At the DFT-HSE06 level, C on Si's site next to S on C's site in 4H-SiC in P63mc (4H polytype, charge +1, spin 1/2, on the hexagonal site of C and the quasi-cubic site of Si, about Cs symmetry, nucleus: S with 3 Si at 2.13 to 2.15 Å, part of the defect, 2.45 Å from the atom with the most spin) (remark: the isotropic part lacks core polarization) shows a principal ³³S hyperfine value (smallest in size) of 43.7 MHz, a principal ³³S hyperfine value (middle in size) of 43.9 MHz and a principal ³³S hyperfine value (largest in size) of 49.1 MHz.
At the DFT-HSE06 level, the W_Hf–S_O pair in monoclinic HfO2 (charge -1, spin 3/2, on the O site with 3 Hf at a mean 2.08 Å, about C1 symmetry, nucleus: S with 1 W at 2.29 Å and 2 Hf at 2.40 to 2.49 Å, part of the defect, 2.29 Å from the atom with the most spin) (remark: the isotropic part lacks core polarization) shows a principal ³³S hyperfine value (smallest in size) of -2.28 MHz, a principal ³³S hyperfine value (middle in size) of -3.36 MHz and a principal ³³S hyperfine value (largest in size) of -5.86 MHz.
According to DFT-HSE06, S on N's site next to Zr on Al's site in wurtzite AlN in P63mc (charge -1, spin 1/2, about C1 symmetry, nucleus: S with 3 Al at 2.18 to 2.19 Å and 1 Zr at 2.42 Å, part of the defect, 2.42 Å from the atom with the most spin) (remark: the ground state is unsure; the isotropic part lacks core polarization) has a principal ³³S hyperfine value (smallest in size) of -10.2 MHz, a principal ³³S hyperfine value (middle in size) of -10.5 MHz and a principal ³³S hyperfine value (largest in size) of -11.4 MHz.